Calculated properties

* Co_2 on fully CH₃-terminated Si(111) (one CH₃ on each top Si atom), unreacted with the surface: PBEsol (remark: the same calculation in r2SCAN+rVV10 missed its lab check; may include a change of the surface itself; an atom lies within the surface; a much lower form may have been missed; the flat form isn't level) energy of the heaped or upright form less the flat-lying form 5.93 eV
* monoclinic Ga₂O₃, Ga-site Mg (MgGa), in its lowest form at each charge: DD-r2SCAN (remark: not checked against measurements) transition level above valence band (0/-1) 1.56 eV, pressure coefficient of the transition level's height above the valence band (0/-1) -6 meV/GPa, pressure coefficient of the transition level's depth below the conduction band (0/-1) 51 meV/GPa; vs measured: Ga2O3 (β, C2/m): defect level above the valence band 1.1 eV (single crystal, for Mg, acceptor (0/-), level assumed equal to activation energy, resistivity activation energy)
* pseudomorphic zinc on iridium (110), 3 monolayers: r2SCAN+rVV10 work function 4.03 eV, shortest distance from the first layer to substrate Ir 2.59 Å, Bader charge per atom of the first layer 0.39 e, magnitude of the top layer's Hirshfeld spin moment per atom 0.00 μB
* aqueous [Ru(OH)(H2O)5]⁺, octahedral, singlet: B3LYP-D4/C-PCM with no outer waters bond length from Ru to hydroxide 2.067 Å, shortest bond length from Ru to water 2.146 Å, longest bond length from Ru to water 2.213 Å
* (0001) surface of β-Si₃N₄ with NH₂ and NH coverages of 6.0 and 6.0 nm⁻², C atom (in CH2O; bonded to 2 H and O, and to N of the surface) of reacted HCHO (turned into CH4NO (with NH2 from the slab, on Si)), coverage 0.67 per nm²: r2SCAN on r2SCAN+rVV10 geometries (remark: other products may be lower) Bader charge of C (ground state) 0.95 e, Bader charge of C (with the core hole, counting its charge) -0.21 e, adsorbate's gain of Bader electrons with the core hole (which overstates the charge transfer) 0.75
* Al₃Sc intermetallic (Pm3̄m, cubic), oxygen atoms inserted at random interstitial positions, 5.8 per 100 lattice sites: PBEsol root-mean-square displacement of the atoms from their lattice sites 0.09 Å, largest principal strain against the perfect crystal at equal volume (in any cell, uncertain by up to 2 points) 0.2 %, mean number of Al neighbors of an interstitial 3, mean number of Sc neighbors of an interstitial 1
* abstraction transition state of Hf(CH₃O)₄(g) + H(g) → Hf(CH₃O)₃(HCHO)(g) + H₂(g), doublet path: ωB97X-D3(BJ) C-H distance (breaking bond) 1.31 Å, C-H Mayer bond order (breaking bond) 0.56, H-H distance (forming bond) 1.00 Å, H-H Mayer bond order (forming bond) 0.43
* gaseous Ir(O2CH), name: (formato)iridium: ωB97M-V//ωB97X-D3(BJ) (remark: a ground state's spin is unsure) Ir 6s share of the extra electron's orbital in the rearranged anion 68 %, Ir 5d share of the extra electron's orbital in the rearranged anion 24 %, share of the extra electron's orbital in the rearranged anion that lies outside the free atoms' occupied shells 5 %, root-mean-square radius of the extra electron's orbital in the rearranged anion 1.8 Å
* α-Al₂O₃ (R3̄c, rhombohedral), Al-site Cr (CrAl), charge 0, spin 3/2, about C3 symmetry, nucleus: Cr with 6 O at 1.94 to 1.99 Å, part of the defect and with the most spin: DD-PBE0 on HSE06 geometries (remark: not checked against measurements) quadrupole coupling eQVzz/h of ⁵³Cr -0.87 MHz
* a free-standing (100) film of 6 cation layers cut from polar orthorhombic (Pca21) Hf0.5Zr0.5O2, polar axis c, Hf and Zr in alternate planes, bare: r2SCAN+rVV10 (remark: not checked against measurements) surface energy (mean of both faces) 1.9 J/m2, energy relative to the bulk monoclinic (P21/c) phase 535.8 meV per cation, energy of the crystal that it was cut from relative to the bulk monoclinic (P21/c) phase 38.7 meV per cation, vacuum level at the polarization's positive face minus that at its negative face -0.20 eV
* underdense amorphous InGaZnO₄ of density 5.24 g/cm³, Zn atom (bonded to 4 O; to 3 O without the defect; 2.74 Å from the defect) at interstitial H (charge +1; as a hydroxyl; nearest metals In at 2.6 Å, In at 2.7 Å, In at 2.7 Å, Zn at 2.7 Å and Zn at 3.6 Å): LAK on r2SCAN geometries (remark: such values missed their lab check; a learned potential made the glass) quadrupole coupling C_Q of ⁶⁷Zn 42.5 MHz
* amorphous indium gallium zinc oxide with an atomic ratio of In:Ga:Zn = 3:2:1, O atom (bonded to 3 In; 2.83 Å from the defect) at an O vacancy holding one H (charge +1; as H on metal; the missing O was bonded to 3 In and 1 Ga; nearest metals In at 1.9 Å, In at 2.2 Å, In at 2.6 Å, Ga at 2.7 Å and In at 3.8 Å): r²SCAN (remark: not checked against measurements; a learned potential made the glass; without the cell's charged background, about 0.2 eV higher per unit of positive charge; with the core hole its sign may differ) initial-state O 1s binding-energy shift (relative to its element's mean in the defect-free film) -0.18 eV, initial-state O 1s binding-energy shift (relative to the same atom without the defect) 0.14 eV
* AlN(101̄0) with one NH₂ adsorbed at each top-layer Al site and one H at each top-layer N site, Cl atom (bonded to Hf; one of 4 alike) of intact adsorbed HfCl4, coverage 1.08 per nm²: PBEsol ΔSCF on r2SCAN+rVV10 geometries (remark: its lab check passed, but had no case like this) core-level Cl 2p3/2 binding energy (from the vacuum level of the adsorbate-free surface, calibrated to one measured line) 202.50 eV
* O₂ adsorbed on the Ru(0001) surface precovered with 9.8 × 10^14 O atoms/cm², 1.02 nm² cell: RPBE//rev-vdW-DF2 (remark: the same calculation in rev-vdW-DF2 missed its lab check on clean surfaces) adsorption energy (negative if bound) -0.43 eV
* amorphous In-Ga-Zn oxide (In:Ga:Zn = 1:2:1), O atom (bonded to 1 In, 1 Ga and 1 Zn; 3.01 Å from the defect) at an O vacancy (charge 0; the missing O was bonded to 2 Ga and 1 Zn; nearest metals Ga at 1.5 Å, Ga at 1.6 Å, Zn at 2.1 Å, Zn at 3.4 Å and Ga at 3.5 Å): LAK on r2SCAN geometries (remark: such values missed their lab check; a learned potential made the glass) quadrupole coupling C_Q of ¹⁷O -3.76 MHz
* α-quartz SiO2 (P3221), B on Si's site next to P on Si's site, charge +1, spin 1/2, about C1 symmetry, nucleus: O with 2 Si at 1.59 to 1.62 Å, 2.64 Å from the atom with the most spin: r2SCAN on HSE06 geometries quadrupole coupling eQVzz/h of ¹⁷O -5.26 MHz, net spin on the atom (in its Voronoi cell) 0.043 electrons